Relaxed structures from a DFT study of Ni substituting for Si at the (113) twin boundary in C54 TiSi2

They can include metastable forms and reference structures, such as a clean host or a free molecule. Learned potentials proposed many of the starting structures, and made any amorphous part.

A slab (1 Ni, 95 Si and 48 Ti atoms), relaxed in r2SCAN with the first 20 atoms held:
144
Lattice="9.5151 0 0 3.6002 7.5218 0 0 0 40.75" pbc="T T F"
Si 5.832 3.123 18.405
Si 10.589 3.123 18.405
Si 4.633 6.003 18.535
Si 9.391 6.003 18.535
Ti 3.577 1.875 18.972
Ti 8.335 1.875 18.972
Si 1.158 0.936 19.682
Si 5.915 0.936 19.682
Ti 2.395 4.929 19.682
Ti 7.152 4.929 19.682
Si 4.847 6.037 20.796
Si 9.605 6.037 20.796
Si 2.337 2.722 20.983
Si 7.095 2.722 20.983
Si 7.171 7.128 21.169
Si 11.928 7.128 21.169
Ti 4.743 3.61 21.492
Ti 9.501 3.61 21.492
Ti 1.103 0.764 22.145
Ti 5.861 0.764 22.145
Si 10.798 4.729 6.394
Si 5.955 4.848 6.557
Si 9.463 1.214 6.742
Si 2.478 1.297 6.815
Si 9.544 6.698 6.812
Ni 4.87 6.843 6.855
Ti 3.569 3.867 7.254
Ti 8.39 3.926 7.26
Ti 7.267 6.709 7.881
Ti 11.936 6.699 7.872
Si 10.703 2.936 8.016
Si 6.064 2.83 8.086
Si 4.788 5.599 8.717
Si 3.7 1.578 8.85
Si 8.189 1.633 8.762
Si 9.653 5.519 8.84
Si 2.411 4.512 9.447
Ti 1.188 0.529 9.484
Si 7.141 4.509 9.453
Ti 5.971 0.45 9.553
Ti 4.801 3.39 10.225
Ti 9.542 3.36 10.227
Si 7.186 6.833 10.405
Si 11.977 6.844 10.407
Si 2.426 2.206 10.977
Si 7.172 2.207 11.03
Si 4.771 5.747 11.196
Si 9.51 5.714 11.252
Si 4.76 1.098 11.745
Si 9.51 1.105 11.727
Ti 2.423 4.578 11.979
Ti 7.164 4.585 11.99
Ti 6.002 7.492 12.552
Ti 10.759 7.493 12.553
Si 4.819 3.415 12.774
Si 9.576 3.416 12.777
Si 3.634 6.34 13.348
Si 8.38 6.341 13.369
Si 2.358 2.325 13.517
Si 7.117 2.323 13.54
Si 5.939 5.225 14.105
Si 10.701 5.222 14.096
Ti 4.764 1.169 14.305
Ti 9.527 1.167 14.296
Ti 3.586 4.08 14.913
Ti 8.345 4.083 14.919
Si 2.416 0.015 15.096
Si 7.174 0.013 15.098
Si 5.989 2.913 15.726
Si 10.753 2.91 15.719
Si 8.323 6.448 15.873
Si 3.563 6.45 15.862
Si 3.539 1.814 16.437
Si 8.299 1.814 16.434
Ti 5.988 5.264 16.634
Ti 10.747 5.261 16.631
Ti 1.19 0.713 17.245
Ti 5.949 0.714 17.246
Si 3.606 4.074 17.486
Si 8.364 4.072 17.487
Si 7.143 7.069 18.03
Si 11.901 7.068 18.029
Si 2.359 4.873 22.313
Si 7.116 4.873 22.313
Si 3.53 1.902 22.946
Si 8.288 1.902 22.947
Si 4.797 5.929 23.193
Si 9.555 5.928 23.192
Si 5.938 3.076 23.69
Si 10.695 3.076 23.69
Ti 7.149 7.059 23.849
Ti 11.906 7.059 23.85
Ti 3.537 4.167 24.487
Ti 8.294 4.167 24.487
Si 1.135 0.722 24.682
Si 5.892 0.722 24.682
Si 5.936 5.321 25.295
Si 10.693 5.321 25.294
Si 3.589 1.814 25.456
Si 8.347 1.814 25.456
Si 3.602 6.434 26.025
Si 8.36 6.434 26.025
Ti 5.944 2.955 26.239
Ti 10.702 2.955 26.239
Ti 2.353 0.064 26.827
Ti 7.111 0.064 26.827
Si 3.537 4.113 27.023
Si 8.295 4.113 27.023
Si 4.709 1.211 27.62
Si 9.466 1.211 27.62
Si 5.956 5.232 27.771
Si 10.714 5.232 27.771
Si 2.409 2.305 28.387
Si 7.166 2.306 28.387
Ti 3.584 6.38 28.566
Ti 8.341 6.38 28.566
Ti 4.761 3.462 29.155
Ti 9.518 3.462 29.155
Si 5.946 7.505 29.391
Si 10.704 7.505 29.391
Si 2.343 4.604 29.873
Si 7.101 4.604 29.873
Si 4.792 1.081 30.144
Si 9.55 1.081 30.144
Si 4.756 5.742 30.722
Si 9.514 5.742 30.722
Ti 2.425 2.243 30.959
Ti 7.183 2.243 30.959
Ti 7.084 6.908 31.614
Ti 11.842 6.908 31.614
Si 4.835 3.434 31.695
Si 9.593 3.434 31.695
Si 2.54 4.46 32.239
Si 7.298 4.46 32.239
Si 1.027 0.502 32.33
Si 5.785 0.502 32.33
Si 3.874 1.882 33.248
Si 8.631 1.882 33.248
Ti 4.718 5.644 33.245
Ti 9.476 5.644 33.244
Ti 1.47 2.779 33.714
Ti 6.228 2.779 33.714
Si 7.046 5.506 34.252
Si 11.804 5.505 34.252

A slab (96 Si and 48 Ti atoms), relaxed in r2SCAN with the first 20 atoms held:
144
Lattice="9.5151 0 0 3.6002 7.5218 0 0 0 40.75" pbc="T T F"
Si 5.832 3.123 18.405
Si 10.589 3.123 18.405
Si 4.633 6.003 18.535
Si 9.391 6.003 18.535
Ti 3.577 1.875 18.972
Ti 8.335 1.875 18.972
Si 1.158 0.936 19.682
Si 5.915 0.936 19.682
Ti 2.395 4.929 19.682
Ti 7.152 4.929 19.682
Si 4.847 6.037 20.796
Si 9.605 6.037 20.796
Si 2.337 2.722 20.983
Si 7.095 2.722 20.983
Si 7.171 7.128 21.169
Si 11.928 7.128 21.169
Ti 4.743 3.61 21.492
Ti 9.501 3.61 21.492
Ti 1.103 0.764 22.145
Ti 5.861 0.764 22.145
Si 10.782 4.733 6.333
Si 5.997 4.652 6.523
Si 2.491 1.432 6.791
Si 9.469 1.367 6.757
Si 4.781 6.716 6.761
Si 9.508 6.694 6.814
Ti 3.57 3.934 7.258
Ti 8.41 3.933 7.262
Ti 7.168 6.703 7.836
Ti 11.983 6.709 7.84
Si 6.055 2.74 8.126
Si 10.736 3.023 8.059
Si 3.726 1.581 8.824
Si 8.191 1.627 8.792
Si 4.854 5.528 8.788
Si 9.641 5.53 8.835
Ti 1.187 0.511 9.419
Si 7.136 4.494 9.443
Ti 5.973 0.457 9.546
Si 2.441 4.542 9.471
Ti 9.539 3.378 10.227
Ti 4.799 3.383 10.251
Si 7.202 6.834 10.389
Si 11.975 6.858 10.392
Si 2.428 2.2 10.963
Si 7.171 2.213 11.038
Si 4.765 5.743 11.233
Si 9.508 5.729 11.247
Si 4.751 1.103 11.74
Si 9.529 1.105 11.711
Ti 2.42 4.582 11.983
Ti 7.16 4.591 11.986
Ti 10.763 7.495 12.549
Ti 6.009 7.495 12.551
Si 4.82 3.416 12.79
Si 9.575 3.418 12.773
Si 3.628 6.344 13.354
Si 8.381 6.342 13.367
Si 2.356 2.327 13.516
Si 7.118 2.324 13.541
Si 5.941 5.226 14.106
Si 10.698 5.227 14.098
Ti 4.764 1.17 14.303
Ti 9.526 1.17 14.291
Ti 3.584 4.084 14.917
Ti 8.346 4.084 14.917
Si 2.414 0.018 15.095
Si 7.175 0.015 15.097
Si 5.99 2.914 15.728
Si 10.752 2.91 15.718
Si 8.322 6.45 15.873
Si 3.565 6.452 15.867
Si 3.54 1.815 16.436
Si 8.299 1.814 16.433
Ti 5.988 5.266 16.634
Ti 10.746 5.262 16.632
Ti 1.19 0.714 17.245
Ti 5.949 0.715 17.245
Si 3.605 4.074 17.488
Si 8.364 4.073 17.486
Si 7.142 7.069 18.032
Si 11.9 7.069 18.028
Si 2.359 4.873 22.313
Si 7.116 4.873 22.313
Si 3.53 1.903 22.947
Si 8.288 1.903 22.947
Si 4.797 5.929 23.193
Si 9.555 5.929 23.192
Si 5.938 3.077 23.69
Si 10.695 3.077 23.69
Ti 7.148 7.06 23.849
Ti 11.906 7.06 23.85
Ti 3.536 4.168 24.487
Ti 8.294 4.168 24.487
Si 1.134 0.723 24.681
Si 5.892 0.723 24.682
Si 5.935 5.323 25.295
Si 10.693 5.323 25.295
Si 3.589 1.815 25.456
Si 8.347 1.815 25.456
Si 3.601 6.435 26.025
Si 8.359 6.435 26.025
Ti 5.944 2.956 26.239
Ti 10.702 2.956 26.239
Ti 2.353 0.066 26.827
Ti 7.11 0.066 26.827
Si 3.536 4.115 27.023
Si 8.294 4.115 27.023
Si 4.708 1.213 27.62
Si 9.465 1.213 27.62
Si 5.955 5.234 27.771
Si 10.713 5.234 27.771
Si 2.408 2.308 28.387
Si 7.165 2.308 28.387
Ti 3.583 6.383 28.566
Ti 8.341 6.383 28.566
Ti 4.76 3.465 29.155
Ti 9.517 3.465 29.155
Si 5.945 7.507 29.391
Si 10.703 7.507 29.391
Si 2.342 4.606 29.873
Si 7.099 4.606 29.873
Si 4.791 1.084 30.144
Si 9.549 1.084 30.144
Si 4.755 5.745 30.722
Si 9.513 5.745 30.722
Ti 2.424 2.246 30.959
Ti 7.181 2.246 30.959
Ti 7.083 6.911 31.614
Ti 11.84 6.911 31.614
Si 4.833 3.437 31.695
Si 9.591 3.437 31.695
Si 2.538 4.463 32.239
Si 7.296 4.463 32.239
Si 1.026 0.505 32.331
Si 5.784 0.505 32.331
Si 3.873 1.885 33.248
Si 8.63 1.885 33.248
Ti 4.717 5.647 33.245
Ti 9.475 5.647 33.245
Ti 1.469 2.782 33.714
Ti 6.226 2.782 33.714
Si 7.045 5.507 34.253
Si 11.802 5.507 34.253

A slab (1 Ni, 95 Si and 48 Ti atoms), relaxed in r2SCAN with the first 20 atoms held:
144
Lattice="9.5151 0 0 3.6002 7.5218 0 0 0 40.75" pbc="T T F"
Si 5.832 3.123 18.405
Si 10.589 3.123 18.405
Si 4.633 6.003 18.535
Si 9.391 6.003 18.535
Ti 3.577 1.875 18.972
Ti 8.335 1.875 18.972
Si 1.158 0.936 19.682
Si 5.915 0.936 19.682
Ti 2.395 4.929 19.682
Ti 7.152 4.929 19.682
Si 4.847 6.037 20.796
Si 9.605 6.037 20.796
Si 2.337 2.722 20.983
Si 7.095 2.722 20.983
Si 7.171 7.128 21.169
Si 11.928 7.128 21.169
Ti 4.743 3.61 21.492
Ti 9.501 3.61 21.492
Ti 1.103 0.764 22.145
Ti 5.861 0.764 22.145
Si 5.968 4.699 6.38
Si 10.605 4.866 6.55
Si 4.733 6.688 6.834
Si 9.457 7.038 6.796
Si 7.279 1.462 6.868
Ti 8.309 3.898 7.254
Ti 3.548 4.069 7.277
Ti 7.16 6.698 7.856
Ti 11.919 6.712 7.862
Si 5.791 2.879 8.004
Si 1.377 2.834 8.118
Si 3.561 1.649 8.681
Si 9.528 5.572 8.712
Si 8.492 1.561 8.866
Si 4.872 5.537 8.862
Si 7.12 4.454 9.419
Ti 5.954 0.502 9.484
Si 2.384 4.535 9.483
Ti 1.238 0.455 9.566
Ti 9.563 3.378 10.225
Ti 4.786 3.376 10.251
Si 7.228 6.825 10.387
Si 11.954 6.849 10.407
Si 2.461 2.215 10.979
Si 7.183 2.203 10.978
Si 9.526 5.746 11.198
Si 4.752 5.728 11.263
Si 4.76 1.1 11.722
Si 9.532 1.097 11.745
Ti 2.404 4.585 11.993
Ti 7.173 4.582 11.964
Ti 6.009 7.496 12.544
Ti 10.76 7.49 12.555
Si 4.814 3.413 12.786
Si 9.578 3.417 12.774
Si 8.393 6.337 13.345
Si 3.621 6.341 13.371
Si 2.361 2.328 13.524
Si 7.12 2.325 13.516
Si 5.947 5.221 14.098
Si 10.693 5.226 14.106
Ti 4.77 1.166 14.295
Ti 9.524 1.171 14.302
Ti 3.588 4.084 14.921
Ti 8.344 4.08 14.915
Si 2.416 0.015 15.093
Si 7.174 0.014 15.097
Si 5.995 2.911 15.719
Si 10.754 2.913 15.718
Si 3.565 6.45 15.875
Si 8.321 6.45 15.861
Si 3.541 1.815 16.433
Si 8.3 1.815 16.436
Ti 5.99 5.263 16.631
Ti 10.747 5.264 16.634
Ti 1.193 0.715 17.245
Ti 5.948 0.713 17.244
Si 3.606 4.072 17.488
Si 8.364 4.074 17.486
Si 7.144 7.068 18.027
Si 11.901 7.069 18.032
Si 2.358 4.873 22.314
Si 7.117 4.873 22.312
Si 3.53 1.902 22.948
Si 8.289 1.902 22.945
Si 4.797 5.929 23.194
Si 9.554 5.931 23.193
Si 5.936 3.08 23.689
Si 10.696 3.076 23.69
Ti 11.907 7.059 23.849
Ti 7.149 7.059 23.851
Ti 3.538 4.166 24.488
Ti 8.293 4.169 24.484
Si 1.137 0.722 24.684
Si 5.893 0.724 24.678
Si 5.935 5.323 25.3
Si 10.692 5.319 25.29
Si 3.594 1.814 25.462
Si 8.346 1.818 25.45
Si 3.604 6.432 26.023
Si 8.36 6.438 26.029
Ti 5.946 2.957 26.239
Ti 10.706 2.955 26.238
Ti 2.355 0.068 26.836
Ti 7.11 0.067 26.818
Si 3.544 4.108 27.029
Si 8.288 4.118 27.017
Si 4.71 1.219 27.637
Si 9.464 1.206 27.605
Si 5.965 5.231 27.778
Si 10.719 5.229 27.76
Si 2.416 2.304 28.405
Si 7.168 2.305 28.391
Ti 3.588 6.373 28.564
Ti 8.348 6.379 28.578
Ti 9.515 3.457 29.127
Ti 4.768 3.469 29.174
Si 5.944 7.514 29.403
Si 10.712 7.51 29.361
Si 2.338 4.581 29.866
Si 7.12 4.588 29.884
Si 9.581 1.07 30.116
Si 4.843 1.111 30.183
Si 9.538 5.714 30.715
Si 4.786 5.761 30.708
Ti 2.408 2.192 31.007
Ti 7.228 2.238 30.984
Ti 11.846 6.822 31.517
Si 9.654 3.42 31.603
Ti 7.184 6.917 31.557
Si 4.801 3.419 31.718
Si 2.56 4.445 32.227
Si 7.2 4.521 32.263
Si 5.95 0.487 32.363
Si 0.489 0.802 32.516
Ti 4.626 5.753 33.218
Si 4.046 1.7 33.318
Ti 9.448 5.494 33.26
Si 8.512 2.633 33.526
Ni 2.357 0.355 33.56
Ti 1.524 2.822 33.753
Ti 6.07 3.07 33.849
Si 11.783 5.534 34.23
Si 6.988 5.871 34.201

A slab (96 Si and 48 Ti atoms), relaxed in r2SCAN with the first 20 atoms held:
144
Lattice="9.5151 0 0 3.6002 7.5218 0 0 0 40.75" pbc="T T F"
Si 5.832 3.123 18.405
Si 10.589 3.123 18.405
Si 4.633 6.003 18.535
Si 9.391 6.003 18.535
Ti 3.577 1.875 18.972
Ti 8.335 1.875 18.972
Si 1.158 0.936 19.682
Si 5.915 0.936 19.682
Ti 2.395 4.929 19.682
Ti 7.152 4.929 19.682
Si 4.847 6.037 20.796
Si 9.605 6.037 20.796
Si 2.337 2.722 20.983
Si 7.095 2.722 20.983
Si 7.171 7.128 21.169
Si 11.928 7.128 21.169
Ti 4.743 3.61 21.492
Ti 9.501 3.61 21.492
Ti 1.103 0.764 22.145
Ti 5.861 0.764 22.145
Si 5.964 4.698 6.382
Si 10.602 4.867 6.55
Si 4.73 6.689 6.835
Si 9.455 7.04 6.798
Si 7.281 1.462 6.864
Ti 8.307 3.897 7.255
Ti 3.545 4.068 7.278
Ti 7.158 6.698 7.857
Ti 11.916 6.712 7.862
Si 5.79 2.874 8.005
Si 1.375 2.833 8.119
Si 3.56 1.648 8.68
Si 9.525 5.571 8.711
Si 8.488 1.56 8.866
Si 4.871 5.537 8.861
Si 7.117 4.453 9.419
Ti 5.951 0.501 9.485
Si 2.381 4.535 9.483
Ti 1.235 0.454 9.566
Ti 9.56 3.377 10.225
Ti 4.782 3.376 10.252
Si 7.225 6.824 10.387
Si 11.952 6.849 10.407
Si 2.458 2.214 10.979
Si 7.18 2.203 10.978
Si 9.523 5.746 11.199
Si 4.749 5.728 11.263
Si 4.757 1.099 11.722
Si 9.53 1.097 11.745
Ti 2.401 4.585 11.993
Ti 7.171 4.582 11.965
Ti 6.006 7.495 12.544
Ti 10.758 7.49 12.555
Si 4.811 3.413 12.786
Si 9.575 3.417 12.774
Si 8.39 6.337 13.345
Si 3.619 6.341 13.371
Si 2.359 2.328 13.524
Si 7.119 2.324 13.517
Si 5.945 5.221 14.098
Si 10.691 5.225 14.106
Ti 4.769 1.166 14.295
Ti 9.522 1.171 14.302
Ti 3.586 4.084 14.921
Ti 8.342 4.079 14.915
Si 2.415 0.015 15.093
Si 7.173 0.014 15.097
Si 5.993 2.911 15.719
Si 10.752 2.913 15.719
Si 3.564 6.45 15.876
Si 8.32 6.45 15.861
Si 3.54 1.815 16.433
Si 8.298 1.815 16.436
Ti 5.989 5.263 16.631
Ti 10.746 5.264 16.634
Ti 1.192 0.715 17.245
Ti 5.947 0.713 17.245
Si 3.606 4.073 17.488
Si 8.363 4.074 17.486
Si 7.143 7.068 18.028
Si 11.9 7.069 18.032
Si 2.358 4.873 22.314
Si 7.116 4.873 22.313
Si 3.53 1.903 22.949
Si 8.289 1.902 22.945
Si 4.797 5.927 23.193
Si 9.554 5.929 23.192
Si 5.937 3.078 23.689
Si 10.695 3.075 23.691
Ti 7.148 7.059 23.85
Ti 11.906 7.059 23.849
Ti 3.537 4.164 24.49
Ti 8.293 4.167 24.485
Si 1.137 0.72 24.684
Si 5.89 0.722 24.678
Si 5.936 5.323 25.296
Si 10.692 5.32 25.293
Si 3.589 1.811 25.461
Si 8.342 1.816 25.45
Si 3.602 6.432 26.023
Si 8.357 6.436 26.025
Ti 5.94 2.956 26.237
Ti 10.703 2.956 26.24
Ti 2.354 0.062 26.836
Ti 7.11 0.062 26.818
Si 3.536 4.113 27.03
Si 8.294 4.116 27.017
Si 4.707 1.212 27.627
Si 9.465 1.207 27.605
Si 5.958 5.232 27.776
Si 10.718 5.231 27.768
Si 2.413 2.305 28.396
Si 7.167 2.306 28.373
Ti 3.584 6.381 28.566
Ti 8.345 6.38 28.571
Ti 9.515 3.469 29.144
Ti 4.769 3.463 29.158
Si 5.946 7.508 29.418
Si 10.705 7.511 29.381
Si 2.337 4.605 29.883
Si 7.106 4.606 29.878
Si 9.539 1.079 30.102
Si 4.807 1.085 30.165
Si 4.777 5.746 30.723
Si 9.529 5.739 30.719
Ti 7.171 2.253 30.925
Ti 2.393 2.229 30.979
Ti 7.147 6.91 31.632
Ti 11.858 6.872 31.587
Si 4.802 3.445 31.685
Si 9.573 3.431 31.69
Si 5.907 0.49 32.337
Si 2.531 4.426 32.255
Si 7.287 4.456 32.257
Si 0.85 0.553 32.377
Si 3.881 1.697 33.171
Si 8.487 1.97 33.244
Ti 9.493 5.614 33.245
Ti 4.678 5.618 33.258
Ti 1.423 2.726 33.739
Ti 6.123 2.855 33.748
Si 2.455 0.08 34.045
Si 11.803 5.456 34.275
Si 7.082 5.428 34.367

A slab (1 Ni, 95 Si and 48 Ti atoms), relaxed in r2SCAN with the first 20 atoms held:
144
Lattice="9.5151 0 0 3.6002 7.5218 0 0 0 40.75" pbc="T T F"
Si 5.832 3.123 18.405
Si 10.589 3.123 18.405
Si 4.633 6.003 18.535
Si 9.391 6.003 18.535
Ti 3.577 1.875 18.972
Ti 8.335 1.875 18.972
Si 1.158 0.936 19.682
Si 5.915 0.936 19.682
Ti 2.395 4.929 19.682
Ti 7.152 4.929 19.682
Si 4.847 6.037 20.796
Si 9.605 6.037 20.796
Si 2.337 2.722 20.983
Si 7.095 2.722 20.983
Si 7.171 7.128 21.169
Si 11.928 7.128 21.169
Ti 4.743 3.61 21.492
Ti 9.501 3.61 21.492
Ti 1.103 0.764 22.145
Ti 5.861 0.764 22.145
Si 5.96 4.868 6.494
Si 10.562 4.887 6.545
Si 4.723 1.325 6.766
Si 7.159 1.273 6.851
Si 4.79 6.999 6.862
Ni 2.477 1.334 7.06
Ti 3.615 3.875 7.254
Ti 8.287 3.854 7.272
Ti 11.975 6.68 7.846
Ti 7.224 6.695 7.88
Si 10.743 2.9 7.998
Si 5.933 2.975 8.056
Si 9.567 5.656 8.603
Si 4.869 5.528 8.747
Si 8.414 1.568 8.869
Si 3.585 1.593 8.99
Si 2.4 4.471 9.442
Ti 1.211 0.471 9.529
Ti 5.946 0.516 9.49
Si 7.178 4.52 9.466
Ti 9.556 3.385 10.201
Ti 4.803 3.396 10.274
Si 11.95 6.817 10.382
Si 7.211 6.853 10.42
Si 2.384 2.216 11.039
Si 7.178 2.21 10.979
Si 4.759 5.748 11.223
Si 9.535 5.736 11.158
Si 9.511 1.09 11.739
Si 4.761 1.109 11.751
Ti 2.415 4.585 11.979
Ti 7.173 4.58 11.985
Ti 10.764 7.482 12.543
Ti 6.005 7.494 12.562
Si 4.819 3.421 12.794
Si 9.578 3.414 12.761
Si 8.407 6.338 13.337
Si 3.633 6.341 13.359
Si 2.361 2.323 13.548
Si 7.119 2.316 13.522
Si 5.946 5.226 14.102
Si 10.698 5.222 14.095
Ti 4.769 1.166 14.306
Ti 9.523 1.171 14.3
Ti 3.587 4.084 14.923
Ti 8.347 4.078 14.907
Si 2.418 0.011 15.104
Si 7.174 0.012 15.093
Si 5.995 2.912 15.72
Si 10.746 2.913 15.726
Si 8.32 6.448 15.858
Si 3.564 6.451 15.869
Si 3.539 1.815 16.438
Si 8.298 1.811 16.436
Ti 5.989 5.262 16.633
Ti 10.746 5.265 16.631
Ti 1.19 0.714 17.247
Ti 5.947 0.713 17.244
Si 3.605 4.073 17.488
Si 8.364 4.074 17.483
Si 7.145 7.068 18.028
Si 11.9 7.069 18.03
Si 2.36 4.873 22.313
Si 7.117 4.873 22.313
Si 3.531 1.902 22.946
Si 8.288 1.902 22.947
Si 4.798 5.929 23.193
Si 9.556 5.929 23.193
Si 5.938 3.076 23.69
Si 10.696 3.076 23.69
Ti 7.15 7.059 23.85
Ti 11.908 7.059 23.85
Ti 3.538 4.167 24.487
Ti 8.295 4.167 24.487
Si 1.136 0.722 24.682
Si 5.894 0.722 24.681
Si 5.937 5.322 25.294
Si 10.694 5.321 25.294
Si 3.591 1.814 25.456
Si 8.349 1.814 25.456
Si 3.603 6.434 26.025
Si 8.361 6.434 26.025
Ti 5.946 2.955 26.238
Ti 10.704 2.955 26.238
Ti 2.355 0.064 26.827
Ti 7.113 0.064 26.827
Si 3.539 4.113 27.023
Si 8.297 4.113 27.023
Si 4.71 1.211 27.62
Si 9.468 1.211 27.62
Si 5.958 5.232 27.771
Si 10.716 5.232 27.771
Si 2.411 2.306 28.387
Si 7.168 2.306 28.387
Ti 3.586 6.381 28.566
Ti 8.343 6.381 28.566
Ti 4.763 3.463 29.155
Ti 9.52 3.463 29.155
Si 5.948 7.506 29.391
Si 10.705 7.506 29.391
Si 2.345 4.604 29.873
Si 7.103 4.604 29.873
Si 4.795 1.081 30.144
Si 9.552 1.081 30.144
Si 4.758 5.743 30.722
Si 9.516 5.743 30.722
Ti 2.427 2.244 30.959
Ti 7.184 2.244 30.959
Ti 7.086 6.908 31.613
Ti 11.844 6.908 31.613
Si 4.838 3.434 31.695
Si 9.596 3.434 31.694
Si 2.543 4.46 32.239
Si 7.301 4.46 32.239
Si 1.029 0.503 32.33
Si 5.787 0.503 32.33
Si 3.875 1.885 33.247
Si 8.632 1.885 33.247
Ti 4.719 5.646 33.244
Ti 9.477 5.646 33.244
Ti 1.471 2.779 33.714
Ti 6.229 2.779 33.714
Si 7.048 5.507 34.251
Si 11.805 5.507 34.251

A slab (1 Ni, 95 Si and 48 Ti atoms), relaxed in r2SCAN with the first 20 atoms held:
144
Lattice="9.5151 0 0 3.6002 7.5218 0 0 0 40.75" pbc="T T F"
Si 5.832 3.123 18.405
Si 10.589 3.123 18.405
Si 4.633 6.003 18.535
Si 9.391 6.003 18.535
Ti 3.577 1.875 18.972
Ti 8.335 1.875 18.972
Si 1.158 0.936 19.682
Si 5.915 0.936 19.682
Ti 2.395 4.929 19.682
Ti 7.152 4.929 19.682
Si 4.847 6.037 20.796
Si 9.605 6.037 20.796
Si 2.337 2.722 20.983
Si 7.095 2.722 20.983
Si 7.171 7.128 21.169
Si 11.928 7.128 21.169
Ti 4.743 3.61 21.492
Ti 9.501 3.61 21.492
Ti 1.103 0.764 22.145
Ti 5.861 0.764 22.145
Si 8.318 1.372 6.552
Si 5.972 4.751 6.736
Si 10.747 4.719 6.779
Si 1.153 0.279 7.044
Si 5.966 0.268 7.045
Ti 8.382 3.82 7.302
Ti 3.629 3.858 7.371
Ti 7.213 6.802 7.78
Ti 11.962 6.735 7.898
Si 1.253 2.57 7.967
Si 6.052 2.608 7.998
Si 4.787 5.721 8.596
Si 9.525 5.714 8.594
Si 3.54 1.639 8.784
Si 8.344 1.566 8.929
Si 2.393 4.501 9.437
Si 7.165 4.472 9.402
Ti 1.199 0.478 9.675
Ti 5.967 0.487 9.666
Ti 4.801 3.361 10.204
Ti 9.571 3.35 10.213
Si 7.207 6.828 10.365
Si 11.964 6.815 10.428
Si 2.471 2.216 10.993
Si 7.185 2.229 11.034
Si 4.758 5.72 11.158
Si 9.517 5.726 11.155
Si 4.728 1.105 11.77
Si 9.499 1.111 11.788
Ti 7.159 4.588 11.947
Ti 2.403 4.572 11.972
Ti 5.985 7.481 12.54
Ti 10.738 7.488 12.552
Si 4.799 3.422 12.762
Si 9.561 3.428 12.766
Si 3.636 6.333 13.342
Si 8.396 6.332 13.334
Si 2.357 2.323 13.524
Si 7.12 2.325 13.537
Si 5.944 5.219 14.087
Si 10.697 5.225 14.094
Ti 4.767 1.167 14.313
Ti 9.523 1.167 14.318
Ti 3.585 4.078 14.917
Ti 8.345 4.081 14.92
Si 2.416 0.01 15.093
Si 7.173 0.013 15.098
Si 5.987 2.917 15.716
Si 10.748 2.916 15.714
Si 3.558 6.448 15.859
Si 8.314 6.45 15.856
Si 3.534 1.814 16.438
Si 8.292 1.816 16.44
Ti 5.987 5.264 16.627
Ti 10.744 5.263 16.63
Ti 1.186 0.713 17.244
Ti 5.943 0.715 17.244
Si 3.605 4.073 17.486
Si 8.362 4.074 17.487
Si 7.143 7.067 18.028
Si 11.9 7.067 18.029
Si 2.359 4.873 22.314
Si 7.117 4.874 22.313
Si 3.53 1.903 22.948
Si 8.289 1.903 22.945
Si 4.798 5.93 23.194
Si 9.554 5.931 23.193
Si 5.936 3.081 23.689
Si 10.696 3.077 23.69
Ti 11.907 7.059 23.849
Ti 7.149 7.06 23.851
Ti 3.538 4.168 24.489
Ti 8.293 4.17 24.484
Si 1.137 0.723 24.684
Si 5.893 0.725 24.678
Si 5.935 5.325 25.3
Si 10.692 5.321 25.29
Si 3.594 1.816 25.462
Si 8.346 1.82 25.451
Si 3.604 6.434 26.024
Si 8.36 6.44 26.029
Ti 5.946 2.959 26.239
Ti 10.706 2.957 26.238
Ti 2.355 0.07 26.837
Ti 7.11 0.069 26.818
Si 3.544 4.111 27.03
Si 8.288 4.121 27.017
Si 4.711 1.222 27.636
Si 9.465 1.209 27.605
Si 5.965 5.234 27.779
Si 10.719 5.232 27.76
Si 2.416 2.307 28.405
Si 7.168 2.308 28.391
Ti 3.588 6.376 28.564
Ti 8.348 6.382 28.578
Ti 9.515 3.46 29.127
Ti 4.768 3.472 29.174
Si 5.944 7.518 29.404
Si 10.713 7.513 29.361
Si 2.338 4.584 29.866
Si 7.12 4.592 29.885
Si 9.581 1.074 30.116
Si 4.843 1.115 30.182
Si 9.538 5.717 30.715
Si 4.786 5.764 30.708
Ti 2.408 2.196 31.007
Ti 7.229 2.241 30.984
Ti 11.847 6.825 31.518
Si 9.655 3.425 31.603
Ti 7.185 6.92 31.557
Si 4.803 3.423 31.717
Si 2.561 4.448 32.227
Si 7.2 4.524 32.265
Si 5.951 0.491 32.363
Si 0.489 0.807 32.517
Ti 4.625 5.757 33.218
Si 4.043 1.705 33.312
Ti 9.448 5.5 33.26
Si 8.511 2.642 33.528
Ni 2.357 0.36 33.562
Ti 1.523 2.826 33.754
Ti 6.069 3.071 33.848
Si 11.784 5.538 34.23
Si 6.988 5.876 34.202
